Calculated properties

Within r2SCAN+rVV10, Mo3InSe3 in P63/m is found to have a computed gap between filled and empty levels of 0.000 eV.

Within DFT (PBE), MgLaTl in P-62m is found to have a formation energy of -0.38 eV/atom.